Simulation summary

Within rev-vdW-DF2, CaGe2Ir (No. 63) is found to have an enthalpy of formation of -0.59 eV per atom.
Al2AsBeInSe3Te (No. 1) was studied in DFT (r2SCAN), where its B0 equals 44 GPa.
Within r²SCAN+rVV10, NbO5Sb (No. 9) is found to have an enthalpy of formation of -2.23 eV per atom.
AsBiCl3Y (No. 147) was studied in DD-r²SCANH with spin-orbit coupling, where its difference between the lowest direct and fundamental band gaps (E_dir − Eg) in DD-r2SCANH equals 0.22 eV.
Within r²SCAN+rVV10, the AlCsN5Si2W(0001) surface (No. 156) is found to have a surface energy σ of 0.10 J/m².
Within HSEsol, Pt35S36Sn (No. 25) is found to have a computed band gap Eg of 0.70 eV.
Rh2Se4Zn (No. 227) was studied in DFT (r2SCAN), where its enthalpy of formation equals -0.60 eV per atom.
Within hybrid DFT (HSE06), Mg2PdF6 (P42/mnm) is found to have a computed minimum direct band gap of 4.25 eV.
Within DFT (r2SCAN), V(Gd)[0] in Gd4O23Y12 (No. 1) is found to have a change in total cell magnetization due to one vacancy of 6 μ_B.
Experimentally, InTe (tetragonal, I4/mcm) has a density of 6.29 g/cm³. InTe (P63/mmc) was studied in r²SCAN+rVV10, where its crystallographic density Dx equals 5.60 g/cm^3, its formation energy ΔEcp relative to the most competing phases equals -40 meV per atom and its cohesive energy per atom equals 3.01 eV per atom.
Ti3MoSiB7 (Cmcm) was studied in DFT (r2SCAN), where its crystallographic density Dx equals 5.22 g/cm^3, its formation energy ΔEcp relative to the most competing phases equals 36 meV per atom, its cohesive energy per atom equals 6.56 eV per atom and its DOS at EF equals 0.16 per eV per atom.
Ba2SiSr2Te2 (No. 24) was studied in r²SCAN+rVV10, where its enthalpy of formation equals -1.35 eV per atom.
Within DFT (r2SCAN), RbSi2P3 (C2/c) is found to have a cell volume per atom of 23.5 Å^3/atom.
Within hybrid DFT (HSE06), B4O8Th (No. 15) is found to have a computed minimum direct band gap of 7.04 eV, a crystallographic density Dx of 5.97 g/cm^3 and a formation energy ΔEcp relative to the most competing phases of -5 meV per atom.
FeIrAl2 (Fm-3m) was studied in DFT (r2SCAN), where its maximum magnetic moment on an individual atom equals 1.21 μ_B, its magnetization equals 0.00 T, its absolute DOS spin polarization at EF equals 0.00 % and its min(E_non-FM) − EFM equals -55 meV per magnetic atom.
Within DFT (r2SCAN), the BaPtSb(10-12) surface (No. 187) is found to have a surface energy σ of 0.76 J/m².
Within evGW0, Ga2SbP (I-42d) is found to have a computed band gap Eg of 1.79 eV.
Within DFT (r2SCAN), calcium orthovanadate (No. 98) is found to have a rigidity modulus of 33 GPa and an elastic modulus of 88 GPa.
Within hybrid DFT (HSE06), Be2SnSiP4 (I-4) is found to have a computed minimum direct band gap of 1.91 eV.
Within HSE06, with the vacuum from r²SCAN+rVV10, the AgF6Li(01-12) surface (No. 148) is found to have an EA (HSE06, most stable surface) of 8.36 eV.
As6BiP17Sn12Zn12 (No. 1) was studied in r²SCANh, where its enthalpy of formation equals -0.26 eV per atom.
Within DFT (r2SCAN), Pt2SbSn (No. 59) is found to have a magnetic moment of 0.00 μB per atom.
Within DFT (r2SCAN), As2CsGdRu4Si2 (No. 123) (remark: the magnetic order is undecided) is found to have a maximum magnetic moment on an individual atom of 7.05 μ_B, a magnetization of 0.40 T, an absolute DOS spin polarization at EF of 3 % and a min(E_non-FM) − EFM of 1 meV per magnetic atom.
Within hybrid DFT (HSE06), RaSi3O7 (P21) is found to have a cell volume per atom of 15.7 Å^3/atom.
Within optB86b-vdW, As2Ba2S6Sr (No. 9) is found to have a crystallographic density Dx of 4.01 g/cm^3 and a formation energy ΔEcp relative to the most competing phases of 39 meV per atom.
Within DFT (r2SCAN), the CMoN3Si2(100) surface (No. 62) is found to have a vacuum work function of 5.92 eV.
As2Ca6Cd2S5 (No. 65) was studied in DFT (r2SCAN), where its computed band gap Eg equals 1.08 eV.
Se6SiW2 (No. 39) was studied in DFT (r2SCAN), where its rigidity modulus equals 13 GPa and its elastic modulus equals 33 GPa.
Within the study of doping limits (r²SCAN, against HSE06's band edges), LiNbO2 (P63/mmc) is found to have an n-type doping limit below the CBM of 0.44 eV and a lowest Fermi level attainable by p-type doping, referenced to the VBM of -0.91 eV.
Within DFT (r2SCAN), ScTi2N2 (R-3m) is found to have a cell volume per atom of 12.0 Å^3/atom.
MgTiPt2 (Fm-3m) (element: Mg) was studied in r²SCAN, with a core hole, where its site-averaged magnesium 2p3/2 XPS binding energy calculated with a core hole equals 48.88 eV and its site-to-site spread in Mg 2p3/2 binding energy (max − min) equals 0.00 eV.
Within hybrid DFT (HSE06), Li5N3Zn2 (No. 160) is found to have a computed band gap Eg of 1.71 eV.